Simulation summary

HfZr2Ti3N6 (space group C2/m), -1.5% biaxial strain in the (001) plane | r²SCAN | maximum first-shell N–neighbour separation r$_{max}$ 2.241 Å | strain along the (001) plane normal 0.987 %
Ge$_{3}$Si$_{3}$N$_{8}$ (space group Pm, #6), +0.75% uniaxial strain along [100] | PBEsol | maximum first-shell N–neighbour separation r$_{max}$ 1.853 Å | strain averaged over the two transverse directions -0.214 %
Mg$_{2}$GeSiN$_{4}$ (space group Pc, #7), +0.75% uniaxial strain along [100] | LDA | maximum first-shell N–neighbour separation r$_{max}$ 2.099 Å | strain averaged over the two transverse directions -0.164 %
TaNb$_{2}$CN$_{2}$ (space group Imm2, #44), -2% biaxial strain in the (010) plane | PBE | maximum first-shell N–neighbour separation r$_{max}$ 2.261 Å | strain along the (010) plane normal 0.911 %
Sc$_{5}$InN$_{6}$ (space group C2/m, #12), -1.6% biaxial strain in the (001) plane | PBE | maximum first-shell N–neighbour separation r$_{max}$ 2.380 Å | strain along the (001) plane normal 1.089 %
wurtzite-derived MgGeN$_{2}$, +2% biaxial strain in the (100) plane | LDA | maximum first-shell N–neighbour separation r$_{max}$ 2.116 Å | strain along the (100) plane normal -1.461 %
YScAl$_{2}$N$_{4}$ (space group Pmm2, #25), -4.5% uniaxial strain along [100] | PBEsol | maximum first-shell N–neighbour separation r$_{max}$ 2.311 Å | strain averaged over the two transverse directions 0.910 %
ScInN2 (space group Pmm2), -1.5% biaxial strain in the (001) plane | PBEsol | maximum first-shell N–neighbour separation r$_{max}$ 2.328 Å | strain along the (001) plane normal 0.974 %